[r2SCAN+rVV10] cubic As₃Mg₁₂N₅ in Ia3̄d: formation energy = -0.81 eV per atom